First-principles data

Compound & Symmetry & Functional & Result \\
\hline
Ca2Zn3Ga & Cm & DFT (r2SCAN) & plasma energy 4.2 eV; root mean square Fermi speed 0.62 ×10⁶ m/s; coupling weighted logarithmic mean phonon energy 13 meV; coupling weighted root mean square phonon energy 15 meV; lambda times mean square phonon energy 76 meV²; phonon energy below which half of lambda lies 13 meV \\
WCoP2 & P63/mmc & PBEsol with spin–orbit coupling & plasma energy (a) 4.1 eV; plasma energy (c) 4.9 eV \\
Co3Al & Fm-3m & DFT (PBEsol) & plasma energy (carriers by spin, majority) 5.3 eV; states at Fermi level (carriers by spin, majority) 0.21 per eV per atom; electron phonon coupling lambda (carriers by spin, majority) 0.20; transport electron phonon coupling (carriers by spin, majority) 0.22; plasma energy (carriers by spin, minority) 2.1 eV; states at Fermi level (carriers by spin, minority) 0.95 per eV per atom \\
BaNiSn3 & I4mm & PBEsol with spin–orbit coupling & plasma energy (a) 4.2 eV; plasma energy (c) 3.5 eV \\